r²SCAN+rVV10 predicts that a surface Mo atom (bonded to 10 Mo, and to Cl of the adsorbate; level with the adsorbate-free surface's top heavy atom; one of 4 alike) beside reacted SiCl2 (split into Si (on Mo) and 2 × Cl (on Mo)) on clean Mo(110) (areal coverage of 0.89 per square nanometer) (remark: other products may be lower) has a d_min(Mo–Mo) of 2.65 angstrom, a maximum Mo–Mo bond length of 3.17 angstrom and a distance from surface Mo to the bonded Cl atom of the adsorbate of 2.49 angstrom.
transition-state theory on r²SCAN+rVV10 gives MoO2Cl2 adsorbed on a full inhibitor layer of methanesulfonic acid (bound by MeSO3H + NH2* → CH3SO3* + NH3; 3.4 per nm²), less one molecule per cell, on amorphous Si3N4 with 4.3 NH2 and 4.3 NH per nm² (1.16 nm² cell) (remark: not checked against measurements; one patch of a glass that a learned potential made; the slab has a lower form; with estimated vibrations) an Arrhenius activation energy E_a,des for desorption of the intact molecule, T = 400 °C of 1.07 eV, a log10 of the attempt frequency for molecular desorption in s⁻¹ at 400 °C of 18.2, a 250 °C rate constant for desorption as the intact molecule, as log10(k/s⁻¹) of 7.8, a 400 °C rate constant for desorption as the intact molecule, as log10(k/s⁻¹) of 10.2 and a 550 °C rate constant for desorption as the intact molecule, as log10(k/s⁻¹) of 11.6.